Computed values

At the rev-vdW-DF2 level, AlH(CH3)I(ads) → AlH(CH3)(ads) + I(ads) on Al/Cu-terminated θ-CuAl2(101) (remark: the saddle has no imaginary mode on a rigid slab) shows a stretched Al-I bond length in the TS geometry (bond breaking) of 3.57 angstrom, a net atomic Bader charges summed over the adsorbate in the transition state of -0.22 e and a zero-point energy correction to the forward activation energy of -0.02 eV.

At the HSE06 ΔSCF on r²SCAN geometries level, a Zn atom (neighbours O at 1.86, 1.88 and 1.93 Å; nearest metal Zn at 2.86 Å; 2.34 Å from the defect) at an O vacancy (charge +2; the missing O was bonded to 2 In and 2 Zn; nearest metals Zn at 2.1 Å, Zn at 2.3 Å, In at 2.4 Å, In at 2.4 Å and Zn at 2.8 Å) in amorphous InZnO_x (In/Zn = 1/2) (remark: not checked against measurements; a learned potential made the glass; includes a lasting rearrangement of the glass; without the cell's charged background, about 0.2 eV higher per unit of positive charge) shows an EB(Zn 2p) − ⟨EB(Zn 2p, defect-free film)⟩ of 0.84 eV.

At the DD-RSH-CAM level, an Ag(Mg) center in sellaite (magnesium fluoride) (remark: this charge state isn't settled) shows a nearest-neighbour Ag–F distance, charge state +3 of 1.81 angstrom, an off-center distance of the Ag dopant, charge state +3 of 0.00 angstrom, a nearest-neighbour Ag–F distance, charge state +2 of 1.85 angstrom, an off-center distance of the Ag dopant, charge state +2 of 0.01 angstrom, a nearest-neighbour Ag–F distance, charge state +1 of 2.01 angstrom and an off-center distance of the Ag dopant, charge state +1 of 0.01 angstrom.

At the harmonic transition-state theory on rev-vdW-DF2 level, the reaction NiCl2* + H* → NiCl* + HCl* on Ni-terminated δ-Ni2Si(100) (axes b < a < c) precovered with 11.5 H per nm² (1.05 nm² cell) (remark: this method missed its lab check on clean surfaces' barriers; an adsorbed state may be short-lived; the layer rearranges into a higher form than its reference, and a lower one may exist; the path's real top is probably higher; only an estimate, as no saddle converged) shows a lg(k_rev/s⁻¹) at 300 °C, site-normalised, unit coverages of 5.8.

At the HSE06 on r²SCAN geometries level, a Ga atom (bonded to 4 O at 1.82 to 1.87 Å) (the higher in coupling of 2 such) in a-Ga2O3 (quenched sample no. 8, free of defects) (remark: such values missed their lab check; a learned potential made the glass; the sign means little, as η is near 1) shows a nuclear quadrupole coupling constant C_Q of ⁷¹Ga of 20.7 MHz.

According to ωB97M-V//r²SCAN+rVV10, GaCl3 adsorbed on the clean m-HfO2(-111) surface (not dissociated, surface concentration 0.76E14 cm-2) (remark: not checked against measurements; counts from the monomer, though the vapour can be largely dimers) has a binding energy to the surface (negative if bound) of -3.13 eV.

At the hybrid DFT (HSE06) level, the V(Hf)–Si(Hf) pair in hafnon (hafnium silicate) (charge -1, spin 1/2, about C1 symmetry, nucleus: Si with 4 O at 1.59 to 1.67 Å, part of the defect, 3.94 Å from the atom with the most spin) shows a N↑ − N↓ in the atom's Voronoi cell of 0.000 electrons.

According to r²SCAN+rVV10, polar orthorhombic (Pca21) Hf0.25Zr0.75O2 with Gd on 6.25% of the cation sites and compensating vacancies on 1.56% of the O sites (stress-free, one quasi-random Zr23Hf7Gd2O63 cell) has an effective coordination of Gd atoms of 6.4, a mean bond distance of Gd to its bonded neighbours of 2.296 angstrom, an effective coordination of Zr atoms of 6.7, a mean bond distance of Zr to its bonded neighbours of 2.145 angstrom, an effective coordination of Hf atoms of 6.6 and a mean bond distance of Hf to its bonded neighbours of 2.126 angstrom.

At the ωB97M-V/SMD//B3LYP-D4 level, the first transition state in the aqueous cleavage of the Hf-O bond of Hf(OH)F2-OHf(OH)3 (a cluster model of HfO2) by H3PO4 (3 further explicit waters, etchant at 1 mol/L, a path on which the metal first binds the new group; at this point: Hf-O forms) shows a Wiberg bond index (WBI) for the Hf-O bond to the departing group of 0.59, a q_IAO(central Hf) of 1.96 e, an IAO atomic charge on the departing O atom of -0.80 e and a Hf-O Wiberg bond order (forming bond) of 0.04.

At the DFT (PBEsol) level, an isolated Ta adatom on Ir(111) under 1.5% biaxial compressive strain (remark: the same calculation in r2SCAN+rVV10 missed its lab check on metal adatoms) shows a ΔE_ads from the free atom (negative = exothermic) of -8.596 eV.

According to DFT (LDA), a stack of two WSSe monolayers with opposing dipoles (S-W-Se/Se-W-S) in the AbA BcB arrangement (2 GPa out-of-plane compression, bottom-to-top site notation, anions capitalized) (remark: not checked against measurements) has an Ev vs. top-surface vacuum level of -5.811 eV and a conduction band minimum relative to the top vacuum level of -4.508 eV.

According to hybrid DFT (HSE06), Nb on Zn's site in zinc-blende ZnS in F-43m has a nearest-neighbour Nb–S distance, charge state +3 of 2.28 angstrom, an off-center distance of the Nb dopant, charge state +3 of 0.06 angstrom, a nearest-neighbour Nb–S distance, charge state +2 of 2.35 angstrom, an off-center distance of the Nb dopant, charge state +2 of 0.06 angstrom, a nearest-neighbour Nb–S distance, charge state +1 of 2.39 angstrom and an off-center distance of the Nb dopant, charge state +1 of 0.05 angstrom.

According to DFT (PBEsol), Ho-doped polar orthorhombic HfO2 (Pca2₁) with Ho on 18.8% of cation sites and charge-compensating vacancies on 4.69% of O sites (unstressed, one Hf26Ho6O61 special quasi-random structure, single-domain, long axis labelled 1, positive 3 along the polarization relative to the fluorite parent phase) (remark: not checked against measurements; the polar phase is strongly distorted) has a C11 of 329 GPa, a C22 of 390 GPa, a C33 of 390 GPa, a C23 of 133 GPa, a C13 of 113 GPa and a C12 of 121 GPa.

According to HSE06 on r²SCAN+rVV10 geometries, a bilayer of GaSe-type Ga2SSe (Se-Ga-Ga-S from the bottom) on SnS2 in AbC BaaB stacking (sites lettered from the bottom, anions in capitals, strained to a common lattice) (remark: not checked against measurements) has a theoretical E_gap of 1.40 eV.

According to DD-PBE0 on HSE06 geometries, a Ni(Zr) center in monoclinic zirconia (charge 0, spin 1, about C1 symmetry, nucleus: Ni with 6 O at 1.86 to 2.18 Å, part of the defect and with the most spin) (remark: a lower, rearranged state exists) has a N↑ − N↓ in the atom's Voronoi cell of 0.978 electrons.

According to r²SCAN-D4//rev-vdW-DF2, solid Os2(C5HF6N2)2(CO)6 (C5HF6N2 has SMILES FC(F)(F)c1cc(C(F)(F)F)[n-]n1) (2 formula units per primitive cell of the P-421m molecular crystal) (remark: the same calculation in rev-vdW-DF2 missed its lab check on differences between like compounds; melting and decomposition are ignored; this method overstates metal-organics' vapor pressures, on average over tenfold) has a decimal logarithm of the saturated vapour pressure in Pa at 75 °C of 0.0, a decimal logarithm of the saturated vapour pressure in Pa at 125 °C of 2.3 and a decimal logarithm of the saturated vapour pressure in Pa at 175 °C of 4.0.